Crystal & Space group & Case & Method & Remark & Result \\
\hline
GaAs & F4̄3m, #216 & (111)[112̄] shear at a constant hydrostatic pressure of 4 GPa, other stress components relaxed, stress and strain relative to the hydrostatic state & HSE06 on r²SCAN geometries & on a coarse k-mesh that may miss the band edges & E_g at σ_max(r2SCAN) 0.00 eV \\
amorphous HfO₂ with 6.7×10¹⁴ OH/cm² & - & (cyclopentadienyl)tris(dimethylamido)hafnium adsorbed on a full inhibitor layer of butylphosphonic acid (bound by BuPO3H2 + OH* → PC4H10O3* + H2O; 3.3 per nm²), surface cell area 1.19 nm² & transition-state theory on HSE06-D3(BJ)//r²SCAN+rVV10 & not checked against measurements; one patch of a glass that a learned potential made; with estimated vibrations & E_a(molecular desorption, 250 °C) in the Arrhenius rate law 0.78 eV; log10 of the rate coefficient for molecular desorption in s⁻¹ at 150 °C 9.8; log10 of the rate coefficient for molecular desorption in s⁻¹ at 250 °C 11.6; log10 of the rate coefficient for molecular desorption in s⁻¹ at 350 °C 12.8 \\